- the gas-phase dissociative ionization e⁻ + WCl5(OiPr) → WCl4(OiPr) + Cl⁺ + 2 e⁻: B2GP-PLYP-D3(BJ)//ωB97X-D3(BJ) (remark: not checked against measurements) thermochemical threshold at 0 K 15.40 eV
- ZrO2 in non-crystalline form, reaction Zr-O + H2O → Zr-OH + H-O of one molecule with one Zr-O bond, TS, one representative scissile bond (originally 2.05 Å), attacked Zr centre bound to 6 O, leaving-group O bound to 3 Zr at 99° and 125° to the scissile bond: r2SCAN+rVV10 (remark: a learned potential made the glass; other bonds change too; the attacked bond doesn't fully break) Bader atomic charge Q of the attacked zirconium centre 2.68 e, Bader charge of the leaving oxygen -1.32 e, Bader effective charge of the O atom originating from the molecule -1.31 e, atoms-in-molecules (AIM) net charge of the transferred hydrogen 0.60 e
- amorphous HfO2 with 6.7 OH per nm², full inhibitor layer of trichloro(propyl)silane (bound by Si(nPr)Cl3 + H* → SiC3H7Cl2* + HCl), 1.19 nm² cell, 2.5 molecules per nm²: r2SCAN+rVV10 (remark: one patch of a glass that a learned potential made) highest occupied level of the slab relative to vacuum -6.00 eV, lowest unoccupied eigenvalue of the slab, aligned to the vacuum level -1.71 eV
- non-crystalline SiO2 carrying 4.1 OH per nm² of surface, O atom (in CH3O3S; bonded to S, and to Si of the surface) of the adsorbed product of the step OH* + MeSO3H → O3SMe* + H2O, surface concentration Γ = 0.69 nm⁻²: PBEsol ΔSCF on r2SCAN+rVV10 geometries (remark: not checked against measurements; one small patch, and a learned potential made the glass; the surface is metastable, as it has a lower form; the product may have lower forms) O 1s core-level shift vs. S-bonded O in gaseous MeSO3H 0.90 eV
- single Rh adatom on the Rh_0.75Mg_0.25 surface alloy on Rh(111) (alloyed in the top layer only): DFT-PBEsol (remark: the same calculation in r2SCAN+rVV10 missed its lab check on metal adatoms; the added element's arrangement is assumed) adsorption energy referenced to the isolated gas-phase atom (negative if bound) -5.383 eV
- AlN [P6_3mc], Fe substituting for Al at an a-type threading edge dislocation (TED), Burgers vector 1/3⟨11-20⟩, line along [0001], glide plane (1-100), core structure: 4 ring, one defect per 10.0 Å of line: HSE06 on r2SCAN geometries (remark: the same calculation in r2SCAN missed its lab check in Si; the clean core has a lower form, which was corrected for; the core shifts or is rebuilt, so it depends on the defects' spacing) dislocation binding energy for a Fermi level 0.5 eV above the valence band maximum, positive if attractive 1.18 eV, dislocation binding energy for a Fermi level 3.72 eV above the valence band maximum, positive if attractive 1.66 eV
- reaction [Fe(H2O)6]³⁺ + C2H6O2 ⇌ [Fe(C2H6O2)(H2O)4]³⁺ + 2 H2O in aqueous solution, ligand, in any protonation state: ethylene glycol: r2SCAN-D4/SMD//B3LYP-D4 with no outer waters (remark: the same calculation in ωB97M-V/SMD missed its lab check; the method's mean absolute error on like measurements is 8.8 log units) log₁₀ K_bind (25 °C) 0.9
- RuO4/H:4H-SiC(0001), with each top-layer Si bonded to a single H, molecular adsorption, coverage 1.02 nm⁻²: rev-vdW-DF2//r2SCAN+rVV10 (remark: not checked against measurements; at best metastable, as a reacted form is lower in r2SCAN+rVV10) adsorbate binding energy E_b (more negative = stronger binding) -0.24 eV
- bare Ru(0001), reaction Ru(EtCp)2 → C14H17Ru* + H* (by C-H scission; Ru(EtCp)2 = bis(ethylcyclopentadienyl)ruthenium) at a full inhibitor layer of butanal (bound by butanal → C4H7O* + ½ H2; 3.8 per nm²), 1.57 nm² cell: rev-vdW-DF2//r2SCAN+rVV10 (remark: not checked against measurements; the inhibitors move aside, over an unknown barrier) ΔE_TS (vs. separated reactants) 1.01 eV, energy barrier with respect to the adsorbed state 1.71 eV, inhibitor-induced shift in transition-state energy (inhibited minus uninhibited surface, each at its best site) 2.84 eV, reaction energy with the products still adsorbed, referenced to the separated reactants 0.43 eV
- amorphous multicomponent oxide with In, Ga and Zn cations in a mole ratio of 3:1:1, pristine: DFT-r2SCAN (remark: such values missed their lab check, which had only other elements; a learned potential made the glass) mean ¹¹⁵In NQCC magnitude (C_Q, average of 4 quenched configurations) 199 MHz, average absolute indium-115 quadrupole coupling constant C_Q (smallest of 4 quenched samples) 186 MHz, largest site-averaged ¹¹⁵In C_Q magnitude among 4 quenched models 207 MHz, scatter (1σ) of the mean size of the quadrupole coupling C_Q of ¹¹⁵In (over 4 quenched samples) 10 MHz
- SiBr4 adsorbed on Si/Ti-terminated C54-TiSi2(131) (axes a < b < c): detailed balance with unit sticking on optB88-vdW//rev-vdW-DF2 (remark: the same calculation in rev-vdW-DF2 missed its lab check on binding energies; a pose with a barely broken bond is lower; some starts fell apart, so it may be short-lived) log10 k_des (s⁻¹) at 200 °C 5.0, log10 k_des (s⁻¹) at 300 °C 6.8, log10 k_des (s⁻¹) at 400 °C 8.0
- H2O adsorbed on Pt(111), with a quarter layer of O in fcc hollows (2×2), coverage 0.94 per nm², intact: r2SCAN+rVV10 shortest interfacial O-Pt bond, adsorbate O to substrate Pt 2.32 Å, largest change in O-H bond length on adsorption 0.009 Å